Computed values

1. Cr2In (space group I4/mmm), (110) surface, 4.3 Å film: r2SCAN+rVV10 (remark: doubtful: it includes the strain energy of another functional's geometry) specific surface energy 1.6 J/m^2
2. rhombohedral InGa₂Al₂As₅(11-20) surface (space group #160), 6.1 Å thick film: DFT (PBEsol) specific surface energy 0.7 J/m^2
3. cubic CoGe(001) surface, 9.3 Å thick film: MACE-MPA-0 (machine-learned potential) specific surface energy 1.3 J/m^2
4. rhombohedral In₅P₃As₂(11-20) surface (space group #160), 8.4 Å thick film: rev-vdW-DF2 (remark: doubtful: it includes the strain energy of another functional's geometry) specific surface energy 0.6 J/m^2
5. rock-salt ScN(110) surface, 6.4 Å thick film: DFT (PBE) specific surface energy 2.5 J/m^2
6. tetragonal GaAl₂P₃(100) surface (space group #119), 7.7 Å thick film: DFT-LDA (remark: doubtful: it includes the strain energy of another functional's geometry) specific surface energy 1.1 J/m^2
7. rhombohedral InBP₂(11-20) surface (space group #160), 3.6 Å thick film: DFT (PBEsol) specific surface energy 0.3 J/m^2
8. rhombohedral PbSnSeTe(11-20) surface (space group #160), 6.7 Å thick film: LAK (remark: doubtful: it includes the strain energy of another functional's geometry) specific surface energy 0.3 J/m^2